Simulation summary

Task: estimate the HSE06 result for La3YAl4O12 (lanthanum yttrium aluminum oxide) [Im-3m].
Answer: calculated electronic band gap 4.8 eV